Simulation summary

crystal & case & functional & remark & surface excess stress parallel to the cell edge of length 5.04 Å (positive values indicate tension) [N/m] & surface stress component perpendicular to the 5.04 Å axis (positive in tension) [N/m] & shear surface stress along the 5.04 Å cell edge (absolute value) [N/m] \\
\hline
a free-standing (100) film of 2 cation layers cut from antipolar orthorhombic (Pbca) HfO2 & indexed on a 10.0 × 5.2 × 5.0 Å cell, bare & r²SCAN+rVV10 & not checked against measurements & -3.81 & -0.19 & 0.00 \\